Simulation summary

According to r²SCAN, a Ga atom (with a share of the trapped electrons; neighbours O at 1.80 and 1.90 Å; H at 2.14 Å; nearest metal Zn at 2.35 Å; 1.85 Å from the defect) at an O vacancy holding one H (charge -1; as H on metal; the missing O was bonded to 2 Ga and 1 Zn; nearest metals Ga at 1.8 Å, Ga at 1.8 Å, Zn at 2.4 Å, Zn at 3.0 Å and Zn at 3.3 Å) in amorphous oxide of Ga and Zn in the atomic ratio 1:1 (remark: not checked against measurements; a learned potential made the glass; metals trap two of the electrons; without the cell's charged background, about 0.2 eV higher per unit of positive charge; with the core hole its sign may differ) has an initial-state gallium 1s core-electron binding energy minus its mean value in the film without defects of -0.09 eV and a Ga 1s BE shift (initial state only, same atom, defective minus pristine) of 0.38 eV.
At the r²SCAN + T-matrix level, the Zn_Be defect in wurtzite BeO (zero net charge) (remark: not checked against measurements) shows a lowest resonant phonon-scattering frequency, sharp or broad, from the scattering phase shifts of 4.8 THz.